r2SCAN+U gives MgFeVP4O14 (P1) a volume of 11.9 Å^3/atom.

r²SCAN gives GaCuPt (C2/m) an absorptive part of the interband relative permittivity at 3 eV of 9.9 and an absorptive part of the interband relative permittivity at 5 eV of 7.6.